First-principles data

crystal & case & method & remark & oxygen-17 quadrupolar coupling C_Q [MHz] \\
\hline
a-InGaZnO4 (low density, 5.53 g/cc) & O atom (bonded to 1 In, 1 Ga and 2 Zn; to 1 In, 1 Ga and 1 Zn without the defect; 3.41 Å from the defect) at interstitial H (charge +1; as a hydroxyl; nearest metals Ga at 2.3 Å, Zn at 2.6 Å, Zn at 2.9 Å, Zn at 3.6 Å and Zn at 3.6 Å) & LAK on r2SCAN geometries & such values missed their lab check; a learned potential made the glass; includes a lasting rearrangement of the glass & -2.74 \\
amorphous indium gallium zinc oxide with an atomic ratio of In:Ga:Zn = 1:1:2 & O atom (bonded to 2 In and 2 Zn; 3.74 Å from the defect) at an O vacancy holding two H (charge 0; as two H on metals; the missing O was bonded to 3 In and 1 Zn; nearest metals In at 2.1 Å, Zn at 2.3 Å, In at 2.5 Å, In at 2.6 Å and Zn at 3.4 Å) & LAK on r2SCAN geometries & such values missed their lab check; a learned potential made the glass; includes a lasting rearrangement of the glass & -1.61 \\
amorphous InZnO_x (In/Zn = 2/1) & O atom (bonded to 2 In and 2 Zn; 2.78 Å from the defect) at an O vacancy holding two H (charge +2; as one H on metal and a hydroxyl; the missing O was bonded to 2 In and 2 Zn; nearest metals In at 2.0 Å, Zn at 2.1 Å, In at 2.7 Å, Zn at 3.3 Å and Zn at 3.4 Å) & HSE06 on r2SCAN geometries & such values missed their lab check; a learned potential made the glass & -2.27 \\
amorphous InGaO_x (In/Ga = 1/1) & O atom (bonded to 3 In and 1 Ga at 1.95 to 2.39 Å), defect-free, quenched sample 2 & LAK on r2SCAN geometries & such values missed their lab check; a learned potential made the glass & 2.77 \\
amorphous indium gallium zinc oxide with an atomic ratio of In:Ga:Zn = 1:3:2 & O atom (bonded to 2 Ga and 1 Zn; 3.16 Å from the defect) at interstitial H (charge +1; as a hydroxyl; nearest metals Zn at 2.4 Å, In at 2.5 Å, In at 2.8 Å, Ga at 2.9 Å and Zn at 2.9 Å) & LAK on r2SCAN geometries & such values missed their lab check; a learned potential made the glass & 4.30 \\
amorphous InZnO_x (In/Zn = 1/1) & O atom (bonded to 1 In and 3 Zn; 3.08 Å from the defect) at an O vacancy holding one H (charge +1; as H on metal; the missing O was bonded to 3 In and 1 Zn; nearest metals Zn at 1.9 Å, In at 2.2 Å, In at 2.6 Å, In at 2.7 Å and Zn at 2.7 Å) & LAK on r2SCAN geometries & such values missed their lab check; a learned potential made the glass & -1.28 \\
amorphous In-Ga-Zn oxide (In:Ga:Zn = 5:1:3) & O atom (bonded to 2 In and 2 Zn; 2.93 Å from the defect) at interstitial H (charge +1; as a hydroxyl; nearest metals Zn at 2.3 Å, In at 2.6 Å, In at 2.7 Å, In at 2.8 Å and In at 2.9 Å) & LAK on r2SCAN geometries & such values missed their lab check; a learned potential made the glass & 0.92 \\